Calculations on zinc-blende InP (carriers: electrons) with a thermal average over PBEsol's bands (fitted to HSE06's) yield an electron conductivity effective mass (HSE06) of 0.092 m0.